DFT results

At the r2SCAN meta-GGA level, SrTiNi₂Zn [Amm2] (+2% biaxial strain in the (001) plane) shows a D(E) averaged from about 0.2 eV below to about 0.2 eV above EF of 0.836 states/eV per atom, an E_strained − E_unstrained of 2.890 meV/atom and an average in-plane stress (tensile positive) of 1.297 GPa.

According to DFT (PBE), PdCo3Ge2Si2 [Pm] has a D(E) averaged from about 0.2 eV below to about 0.2 eV above EF of 0.401 states/eV per atom.

According to DFT-LDA, NbPtS4 [P2/m] (at 2 GPa) has a D(E) averaged from about 0.2 eV below to about 0.2 eV above EF of 0.623 states/eV per atom.

According to MS2, ZrWGe [Ima2] has a D(E) averaged from about 0.2 eV below to about 0.2 eV above EF of 0.523 states/eV per atom.

According to PW91, In₂CO [P6̄m2] has a D(E) averaged from about 0.2 eV below to about 0.2 eV above EF of 0.127 states/eV per atom.

According to r2SCAN meta-GGA, Cd₂SSe [P4/mmm] (at 6 GPa) has a D(E) averaged from about 0.2 eV below to about 0.2 eV above EF of 0.023 states/eV per atom.

At the DFT (PBEsol) level, Ru₂NiAl₃ [Cmmm] (+0.75% biaxial strain in the (001) plane) (remark: doubtful: the average over energy may be far from the value at the Fermi level itself, and can even change the other way) shows a D(E) averaged from about 0.2 eV below to about 0.2 eV above EF of 0.271 states/eV per atom.

At the DFT-LDA level, CoPSe3 [R-3] (at 2 GPa) shows a D(E) averaged from about 0.2 eV below to about 0.2 eV above EF of 0.369 states/eV per atom.

According to DFT-LDA, Ti₃Zr₃C₄ [P3m1] has a D(E) averaged from about 0.2 eV below to about 0.2 eV above EF of 0.266 states/eV per atom.

According to DFT-LDA, SnGeSe₄ [P2/m] (+3% biaxial strain in the (100) plane, other dimensions held) (remark: doubtful) has a D(E) averaged from about 0.2 eV below to about 0.2 eV above EF of 0.200 states/eV per atom and an E_strained − E_unstrained of 18.75 meV/atom.

At the DFT (PBEsol) level, Ta₂Nb₃N₅ [P6̄m2] (-2.25% biaxial strain in the (0001) plane) (remark: doubtful) shows a D(E) averaged from about 0.2 eV below to about 0.2 eV above EF of 0.062 states/eV per atom.

At the DFT (PBEsol) level, RhAl₅ [Amm2] (+3% uniaxial strain along [010], other dimensions held) shows a D(E) averaged from about 0.2 eV below to about 0.2 eV above EF of 0.400 states/eV per atom, an E_strained − E_unstrained of 6.810 meV/atom and a uniaxial stress σ (positive in tension) of 4.667 GPa.

According to DFT-LDA, NbTi₃Si₂Ge₂ [Pmmm] (+1.5% uniaxial strain along [001]) has a D(E) averaged from about 0.2 eV below to about 0.2 eV above EF of 0.625 states/eV per atom, an E_strained − E_unstrained of 1.430 meV/atom and a uniaxial stress σ (positive in tension) of 1.893 GPa.

According to r2SCAN meta-GGA, MoAl₂ [P4/mmm] (+0.75% biaxial strain in the (001) plane) has a D(E) averaged from about 0.2 eV below to about 0.2 eV above EF of 0.458 states/eV per atom, an average band velocity magnitude at EF of 4.362 10⁵ m/s, an E_strained − E_unstrained of 1.374 meV/atom and an average in-plane stress (tensile positive) of 1.520 GPa.

At the rev-vdW-DF2 level, WS₂ [P3̄m1] (at 3 GPa) shows a D(E) averaged from about 0.2 eV below to about 0.2 eV above EF of 0.376 states/eV per atom, an average band velocity magnitude at EF of 4.543 10⁵ m/s and an enthalpy relative to the R3m phase of 288.1 meV/atom.

According to DFT-LDA, MnPtAgGe [F4̄3m] has a D(E) averaged from about 0.2 eV below to about 0.2 eV above EF of 0.390 states/eV per atom, an average band velocity magnitude at EF of 5.241 10⁵ m/s, a spin polarization ratio near the Fermi energy of -1.20 % and a largest atomic spin magnetic moment of 3.620 μ_B.